Computed values

Within r2SCAN, a Ga atom (bonded to 4 O; 3.62 Å from the defect) at an O vacancy holding one H (charge +1; as H on metal; the missing O was bonded to 2 In and 2 Ga; nearest metals Ga at 1.8 Å, In at 2.1 Å, Ga at 2.3 Å, In at 2.5 Å and In at 3.6 Å) in amorphous InGaZnO$_4$ cooled from the melt at 270 K/ps (remark: not checked against measurements; a learned potential made the glass; without the cell's charged background, about 0.2 eV higher per unit of positive charge; with the core hole its sign may differ) is found to have an initial-state Ga 1s core-level binding energy shift relative to the Ga average in the defect-free film of 0.65 eV and a Ga 1s binding energy shift in the initial-state approximation, relative to the same atom without the defect of 0.02 eV.